Calculated properties

second transition state in the aqueous cleavage of the Si-N bond of Si(NH2)(OH)2-N(SiH3)2 (a cluster model of silicon nitride) by acid hydrolysis with H3O⁺, 3 further explicit waters, etchant at 1 mol/L, associative path; at this point: H transfer / ωB97M-V/SMD//B3LYP-D4 / Wiberg bond order between the central Si and the leaving N: 0.69 / net atomic charge of the silicon centre from intrinsic atomic orbitals: 1.81 e / intrinsic atomic orbital (IAO) charge of the departing nitrogen: -1.34 e
coordination of the C2H3O2⁻ anion to [Zn(C2H3O2)(H2O)5]⁺ in water to yield neutral [Zn(C2H3O2)2(H2O)4] and release one H2O, ligand, in any protonation state: acetate / ωB97M-V/SMD//B3LYP-D4 with 12 explicit outer waters plus a DLPNO-CCSD(T) correction found without them (remark: the same calculation in ωB97M-V/SMD missed its lab check; the method's mean absolute error on like measurements is 2.3 log units) / log₁₀ K_bind (25 °C): 1.8
Ir–CH2CHCH2 bond cleavage in adsorbed Ir(CH2CHCH2) to give adsorbed fragments on Si-terminated IrSi(011) (lattice constants b < a < c) / rev-vdW-DF2 (remark: this method puts whole depositions too far uphill) / reaction energy with each species adsorbed separately: 0.71 eV
gas-phase reaction SiPh(OMe)3 → Si(OMe)3 + Ph / PBE0-D3(BJ) / R(Si-C_LG) in the reactant, LG = leaving group: 1.852 Å / sum of Wiberg-Mayer bond orders to the leaving ligand: 0.80 / relaxed force constant (1/compliance constant) of the scissile bond: 316 N/m / Bader charge of the leaving ligand in the reactant: -0.71 e / D_e (frozen fragment geometries): 458 kJ mol⁻¹
gaseous n-C3F7I, name: heptafluoro-1-iodopropane / ωB97M-V//ωB97X-D3(BJ) / I 5p character of the orbital vacated on vertical ionization: 96 % / r_rms (ionized orbital, vertical ionization): 1.5 Å
vanadium- and nitrogen-doped tetragonal Hf0.5Zr0.5O2 (space group P42/nmc) with V on 12.5% of the cation sites and N on 6.25% of the anion sites, zero stress, one Hf14Zr14V4O60N4 special quasirandom structure (SQS) / r2SCAN+rVV10 (remark: the tetragonal cell is distorted, and is tetragonal only on average) / average AIM (Bader) charge of V: 2.20 e / average AIM (Bader) charge of Hf: 2.73 e / average AIM (Bader) charge of Zr: 2.69 e / average AIM (Bader) charge of O: -1.33 e / average AIM (Bader) charge of N: -1.25 e
C_i near the SiO2/4H-SiC interface on the polar c-plane faces, depth 4.2 Å in 4H-SiC, interface 1, (0001) Si-face 4H-SiC against SiO2, 1 C + 2 Si coordinated (charge +2), 1 C + 3 Si coordinated (charge -2) / HISS (remark: one site in one model; a lower state of another sort isn't counted; its depth differs with its charge; the same calculation in HSE06 missed its lab check) / defect level (0/-1) above E_V of 4H-SiC: 3.16 eV
an isolated pair of neutral Ga and Hg atoms, lowest electronic state found, relative to the separate atoms / scalar-relativistic CCSD(T) (remark: not checked against measurements) / V(r = 0.8 Å): 527.3 eV / V(r = 0.9 Å): 328.0 eV / V(r = 1 Å): 208.6 eV / V(r = 1.1 Å): 132.1 eV / V(r = 1.2 Å): 84.18 eV / V(r = 1.3 Å): 53.95 eV
(32-52) twin plane in WC-type WC / r2SCAN / largest interstitial site radius, taken to the nearest atomic centre rather than the atom's surface: 2.04 Å
N on an interstitial site at the (211) twin boundary in C11b-structured WSi2, solute coverage of one atom per 0.85 nm² / PBEsol (remark: not checked against measurements) / ΔW_sep per solute atom (Rice-Wang), solute at the most stable site of either fracture surface, negative for embrittlement: -1.86 eV
O vacancy in amorphous In–Ga–O with a cation ratio In:Ga of 2:1, model 6 (180 atoms/cell) / HSE06 + transition-state theory with r2SCAN prefactors (remark: a learned potential made the glass; not checked against measurements; corrected for the glass's own relaxation) / defect diffusivity at 100 °C in charge state +2, as log10(D in cm²/s): -22.6 / defect diffusivity at 200 °C in charge state +2, as log10(D in cm²/s): -18.1 / defect diffusivity at 300 °C in charge state +2, as log10(D in cm²/s): -15.2 / defect diffusivity at 400 °C in charge state +2, as log10(D in cm²/s): -13.1
an adatom of Hf on free-standing monolayer 2H-WS2 / r2SCAN+rVV10 (remark: the same atoms are lower as another defect; not checked against measurements) / E_f^0 referenced to hcp hafnium: 4.50 eV
gas-phase dissociative electron attachment e⁻ + W(vinyl)Cl5 → WCl5⁻ + C2H3 / PBE0-D3(BJ)//ωB97X-D3(BJ) (remark: not checked against measurements) / thermochemical threshold at 0 K: -1.88 eV
isolated neutral V–Tc diatomic system, lowest-energy state found, zero impact parameter, as a function of c.m. collision energy / scalar-relativistic MP2 (remark: not checked against measurements; less sure, as one determinant describes the pair poorly; far from CCSD(T), as second order isn't enough) / turning-point distance for a collision energy of 1 eV: 1.378 Å / turning-point distance for a collision energy of 3 eV: 1.354 Å / turning-point distance for a collision energy of 10 eV: 1.286 Å / turning-point distance for a collision energy of 30 eV: 1.171 Å
Ir(111), with a quarter layer of O in fcc hollows (2×2), Pt atom (bonded to 8 C) of intact adsorbed Pt(MeCp)Me3, coverage 0.98 per nm² / RPBE ΔSCF on r2SCAN+rVV10 geometries (remark: its lab check passed, but had no case like this; its calibration, in a metal, may not carry over; less sure for a transition metal in a compound) / Pt 4f7/2 core-level binding energy relative to E_F (calibrated against one experimental peak): 73.21 eV
diamond cubic Si, Mn substitutional (Mn_Si), charge -2, spin 5/2, about Td symmetry, nucleus: Si with 3 Si at 2.33 Å and 1 Mn at 2.43 Å, 2.43 Å from the atom with the most spin, mean of 4 alike / r2SCAN on HSE06 geometries (remark: the isotropic part lacks core polarization) / Fermi-contact hyperfine coupling a for silicon-29: 17.9 MHz / axial component b of the ²⁹Si hyperfine tensor (A∥ = a + 2b): -0.63 MHz